{"formula": "La6Rh10Pt2Ga3As9", "sg": "C2", "case": "close pair", "xc": "GGA-PBEsol", "density of states within about 0.4 eV of the Fermi level [states/eV per atom]": 0.609}
{"formula": "Ge₇Si₂C₃", "sg": "Cm", "case": "neutral Si on the Ge site (Si_Ge) (site 4 of 7), 36-atom host supercell", "xc": "vdW-DF3-opt2", "density of states within about 0.4 eV of the Fermi level [states/eV per atom]": 0.070}
{"formula": "CaLa₂SnO", "sg": "P4/mmm", "case": "neutral O monovacancy (V_O), 30-atom host supercell", "xc": "SG4", "density of states within about 0.4 eV of the Fermi level [states/eV per atom]": 0.802}
{"formula": "IrCoNi₂Al₄", "sg": "R-3m", "xc": "OFR2", "density of states within about 0.4 eV of the Fermi level [states/eV per atom]": 0.462, "spin polarisation near the Fermi level [%]": -22.13, "largest spin moment on one atom [μB]": 0.838}
{"formula": "Ca6Pd2Ge", "sg": "P31m", "case": "Ag substituting for Pd, 1 in 6", "xc": "r²SCAN", "density of states within about 0.4 eV of the Fermi level [states/eV per atom]": 0.552}
{"formula": "Y6SiAs2Se3", "sg": "C2/m", "case": "neutral As vacancy, 36-atom cell", "xc": "GGA-PBEsol", "density of states within about 0.4 eV of the Fermi level [states/eV per atom]": 0.317}
{"formula": "TaSnS₃Se", "sg": "P3m1", "case": "Ga replacing Sn (Ga_Sn), 1-in-4 replacement", "xc": "HSE12", "density of states within about 0.4 eV of the Fermi level [states/eV per atom]": 0.224}
{"formula": "Ti₃TaMo₈", "sg": "Immm", "case": "W replacing Mo (W_Mo) (next to 4 Mo, 1 Ta and 3 Ti), 1-in-24 replacement", "xc": "HSE", "density of states within about 0.4 eV of the Fermi level [states/eV per atom]": 0.584}
{"formula": "Ta₂OsRu", "sg": "C2", "xc": "SCAN", "density of states within about 0.4 eV of the Fermi level [states/eV per atom]": 0.628}
{"formula": "YFe₂GeP", "sg": "I4mm", "case": "neutral Fe on the P site (Fe_P), 25-atom host supercell", "xc": "GGA-PBEsol", "density of states within about 0.4 eV of the Fermi level [states/eV per atom]": 0.789, "spin polarisation near the Fermi level [%]": -1.63, "net spin moment of the cell [μB]": 3.696, "largest spin moment on one atom [μB]": 1.652}
{"formula": "ScPt₂Sn", "sg": "P6₃/mmc", "case": "Zn replacing Sn (Zn_Sn), 1-in-8 replacement", "xc": "r²SCAN", "density of states within about 0.4 eV of the Fermi level [states/eV per atom]": 0.436}
{"formula": "Ge₃Sb₂SeTe₅", "sg": "Cm", "xc": "r²SCAN+rVV10", "remark": "doubtful", "density of states within about 0.4 eV of the Fermi level [states/eV per atom]": 0.233}